Within ωB97M-V/SMD//B3LYP-D4, the first intermediate in H3PO4-induced Ta–O bond rupture in water for a TaO(OH)2–OTaO(OH)2 cluster representing Ta2O5 (no further explicit waters, etchant at 1 mol/L, a path on which the metal first binds the new group; at this point: with the bond whole and a new group other than water on the metal) is found to have a Wiberg bond order (WBO) of the tantalum–oxygen bond to the leaving group of 0.80, a q_IAO(central Ta) of 1.97 e and a partial charge on the leaving oxygen from intrinsic atomic orbital analysis of -0.81 e.